Calculated properties

| formula | symmetry | method | result |
|---|---|---|---|
| double perovskite Sr2AlTaO6 | - | PBE0 | electronic contribution to the dielectric constant 3.84; lowest optical phonon frequency at Γ 43 cm-1; max. Gamma-point phonon frequency (incl. LO/TO splitting) 880 cm-1 |
| Sr2Mg2O(BO3)2 | R-3m | r2SCAN | electronic contribution to the dielectric constant 2.57 |
| Mn6Ti5Ge7O30 | P-1 | HSE06, on the structure from r2SCAN+U | electronic contribution to the dielectric constant 4.25 |
| Zn16Zr15TiN32 | P1 | r2SCAN | electronic contribution to the dielectric constant 6.90; lowest optical phonon frequency at Γ 58 cm-1; max. Gamma-point phonon frequency (incl. LO/TO splitting) 765 cm-1; mean polar phonon frequency 304 cm-1 |
| rhombohedral alite (Ca3SiO5) | - | PBE0 | electronic contribution to the dielectric constant 2.89; lowest optical phonon frequency at Γ 76 cm-1; max. Gamma-point phonon frequency (incl. LO/TO splitting) 1003 cm-1 |
| RbTlEr4Ta2W4O24 | P2_1 | PBE0 | electronic contribution to the dielectric constant 2.66 |
| LiCuGe2Te3 | Cm | HSE06 | electronic contribution to the dielectric constant 18.19; lowest optical phonon frequency at Γ 43 cm-1; max. Gamma-point phonon frequency (incl. LO/TO splitting) 370 cm-1 |
| orthorhombic LaYO3 | Pnma | r2SCAN | electronic contribution to the dielectric constant 4.25; lowest optical phonon frequency at Γ 64 cm-1; max. Gamma-point phonon frequency (incl. LO/TO splitting) 612 cm-1; mean polar phonon frequency 88 cm-1 |